compound; symmetry; system; functional; remark; result
Co2NiCuAl4; Pmm2; Ru substituting for Co (site 1 of 2), 1 in 8; HSE; -; N(E) within ~0.4 eV of E_F 0.211 states/eV per atom
Ca2CuN2; I4/mmm; Cd_Cu center, sublattice concentration 1/9; HISS; -; N(E) within ~0.4 eV of E_F 0.321 states/eV per atom
MgTi2O4; R3m; N substituting for O (site 4 of 4), 1 in 16; r²SCAN; -; N(E) within ~0.4 eV of E_F 0.426 states/eV per atom
TiMo3Se3Te5; P1; -; HSE; doubtful: the average over energy may be far from the value at the Fermi level itself, and can even change the other way; N(E) within ~0.4 eV of E_F 0.300 states/eV per atom
Ti3AlC; R-3m; Cd_Ti center, sublattice concentration 1/21; HSE03; -; N(E) within ~0.4 eV of E_F 0.506 states/eV per atom
TiCoIr; Imma; -; r²SCAN; -; N(E) within ~0.4 eV of E_F 1.304 states/eV per atom
Hf2AlN; R-3m; -; optB86b-vdW; -; N(E) within ~0.4 eV of E_F 0.350 states/eV per atom
Hf3Zr3Nb2N8; C2/m; -; HSE; -; N(E) within ~0.4 eV of E_F 0.264 states/eV per atom
Ti2TaNbC3; R3m; neutral V_Ta center, supercell size: 28 atoms; mBEEF; -; N(E) within ~0.4 eV of E_F 0.488 states/eV per atom
Ta4WSe10; -; Bi substituting for Ta (site 4 of 4) in a sheet, 1 in 8; HISS; -; N(E) within ~0.4 eV of E_F 0.238 states/eV per atom
paramontroseite vanadium(IV) oxide; -; Cl_O center (site 1 of 2), sublattice concentration 1/16; GGA-PBEsol; -; "N(E) within ~0.4 eV of E_F 0.539 states/eV per atom; degree of spin polarisation around E_F 82.42 %; net magnetic moment of the simulation cell (spin only) 9 Bohr magnetons; highest spin moment of any atom 1.207 Bohr magnetons"
clinopyroxene CaFeGe2O6; -; -; r²SCAN; doubtful; N(E) within ~0.4 eV of E_F 0.167 states/eV per atom
In4N3P; P3m1; Sn_In center (site 2 of 4), sublattice concentration 1/16; r2SCAN-L; -; N(E) within ~0.4 eV of E_F 0.092 states/eV per atom
iron monosilicide; Pm-3m; Ni_Fe center, sublattice concentration 1/16; r²SCAN; doubtful: the average over energy may be far from the value at the Fermi level itself, and can even change the other way; N(E) within ~0.4 eV of E_F 0.368 states/eV per atom
monostrontium ruthenate; C2221; K_Sr center (10-fold site), sublattice concentration 1/8; HSE; doubtful: the cell isn't fully relaxed; N(E) within ~0.4 eV of E_F 0.230 states/eV per atom
Ni2Cu4Al; R3m; Cd_Cu center (site 2 of 4), with 25% cadmium; r²SCAN; -; "N(E) within ~0.4 eV of E_F 0.603 states/eV per atom; degree of spin polarisation around E_F -37.06 %; net magnetic moment of the simulation cell (spin only) 0.717 Bohr magnetons; highest spin moment of any atom 0.625 Bohr magnetons"
YCuIn5; P4/mmm; neutral Y interstitial, 28-atom cell; GGA-PBEsol; -; N(E) within ~0.4 eV of E_F 0.381 states/eV per atom
VWGeSi3; Amm2; Hf_W center, sublattice concentration 1/6; r²SCAN; -; N(E) within ~0.4 eV of E_F 0.302 states/eV per atom
Ba2InTe4; P21/m; -; GGA-PBEsol; -; N(E) within ~0.4 eV of E_F 0.083 states/eV per atom
LaPd4Ga; Cmmm; -; HSE12s; -; "N(E) within ~0.4 eV of E_F 0.291 states/eV per atom; Hill shear modulus 41.72 GPa; Young's modulus (Voigt–Reuss–Hill average) 112.7 GPa; Poisson's ratio from the Hill-averaged bulk and shear moduli 0.350"
CaCu4In; F-43m; Ti_Ca center, sublattice concentration 1/4; LDA; -; N(E) within ~0.4 eV of E_F 0.397 states/eV per atom
Hf4Ti2SiGe3; Amm2; -; r²SCAN; -; "N(E) within ~0.4 eV of E_F 0.708 states/eV per atom; Hill shear modulus 99.96 GPa; Young's modulus (Voigt–Reuss–Hill average) 244.6 GPa; formation energy referenced to the P4/mbm phases of Hf2TiSi2 and Hf2TiGe2 0.695 meV/atom; Poisson's ratio from the Hill-averaged bulk and shear moduli 0.223; polycrystalline longitudinal sound velocity 5.323 km/s"
Zr3Ta2Ti3Si8; Pm; -; HSE; -; N(E) within ~0.4 eV of E_F 0.387 states/eV per atom
TiTaCo2Al4; Pmm2; Mo_Ta center, sublattice concentration 1/4; AM05; -; N(E) within ~0.4 eV of E_F 0.544 states/eV per atom
LaPdCd; P31m; Li substituting for Pd (next to 3 Cd and 6 La), 1 in 9; GGA-PBEsol; -; N(E) within ~0.4 eV of E_F 0.729 states/eV per atom
HfZrTi2N4; R-3m; W substituting for Hf, 1 in 4; rev-vdW-DF2; -; N(E) within ~0.4 eV of E_F 0.389 states/eV per atom
Ca3IrSn3; C2/m; -; vdW-DF2; -; N(E) within ~0.4 eV of E_F 0.456 states/eV per atom
Ti2Nb2Mo2CoCu; P-4m2; -; PBEsol+SOC; -; "N(E) within ~0.4 eV of E_F 0.876 states/eV per atom; highest spin moment of any atom 0.434 Bohr magnetons; maximum absolute site-resolved orbital moment m_orb 0.028 Bohr magnetons"
Sr5Ge3; I4/mcm; La_Sr center (4-fold site), with 10% lanthanum; optB86b-vdW; doubtful: the average over energy may be far from the value at the Fermi level itself, and can even change the other way; N(E) within ~0.4 eV of E_F 0.417 states/eV per atom
Ta2NbWS8; Pmm2; -; MS-PBEl; -; N(E) within ~0.4 eV of E_F 0.517 states/eV per atom
Co2CuAl2; I4/mmm; neutral V_Cu center, supercell size: 25 atoms; GGA-PBEsol; -; "N(E) within ~0.4 eV of E_F 0.749 states/eV per atom; degree of spin polarisation around E_F -50.67 %; net magnetic moment of the simulation cell (spin only) 11.99 Bohr magnetons; highest spin moment of any atom 1.261 Bohr magnetons"
TiSn3S7Te; P3m1; Se substituting for S (site 2 of 7), 1 in 21; GGA-PBEsol; -; N(E) within ~0.4 eV of E_F 0.306 states/eV per atom